DFT results

| compound | symmetry | system | lab value | method | result |
|---|---|---|---|---|---|
| layered NiLiO2 | - | - | density = 4.8 g/cm³, a = 2.878, c = 14.19 Å (α-NaFeO2 type) | GGA-PBEsol | density 4.914 g/cm³; mean distance to the nearest neighbour 1.984 Å; lattice constant a 2.858 Å; lattice constant c 14.00 Å; mean distance from the Ni site to its 6 nearest neighbours 1.945 Å |
| LaMn4Al8 | I4/mmm | -2.25% biaxial strain in the (001) plane | - | GGA-PBEsol | volume 14.9 Å³/atom |
| ordered Ge0.1Si0.9 | Cm, monoclinic | -1% uniaxial deformation along [010] | - | GGA-PBEsol | volume 20.2 Å³/atom |
| ordered Ge0.2Si0.8C | R3m, rhombohedral | - | - | PET-OMat-S (machine-learned potential) | lowest optical phonon at the zone centre (negative if imaginary) 129.9 cm⁻¹ |